DFT results

compound, space group, theory, result
HfCrO5, "P-1, triclinic", r²SCAN+rVV10, density 5.61 g cm⁻³; energy above the lowest-energy combination of other phases -8 meV/atom; cohesion energy 6.16 eV atom⁻¹
Nb3Cr, Pm-3n, r2SCAN, density 7.97 g cm⁻³; cohesion energy 5.60 eV atom⁻¹; D(E_F) 1.044 per eV per atom